Simulation summary

The neutral Sr_La defect (site 1 of 2) in Sr3La3Si4 (strontium lanthanum silicide) (space group C2, no. 5) (30-atom cell) was studied in DFT (r2SCAN), where its average outward movement of the atoms coordinating the defect site equals 0.061 Å and its largest displacement magnitude among host-lattice atoms equals 0.078 Å. Within DFT (r2SCAN), a neutral Mn-on-Ga antisite in Ti2MnRh2CuGa2 (space group P-4m2) (32-atom cell) is found to have an average outward movement of the atoms coordinating the defect site of 0.006 Å and a largest displacement magnitude among host-lattice atoms of 0.026 Å.